| formula | symmetry | system | method | remark | result |
|---|---|---|---|---|---|
| ZrSi5N8 | I-4 | - | PET-OMat-S (machine-learned potential) | doubtful: the cell is unstable against strain in DFT | B_0 218 GPa |
| Ru-Pt compound Ru9Pt | P-6m2 | at 1.5 GPa | optB88-vdW | - | DOS near E_F (about ±0.2 eV) 0.888 states/eV per atom |
| Pd-Co compound Pd2Co3 | R-3m | - | GGA-PBEsol | - | total magnetic moment per atom 1.2 μ_B/atom |
| ordered In0.6Ga0.4P0.6As0.4 | Imm2 | - | r²SCAN | - | calculated E_g^dir 0.802 eV |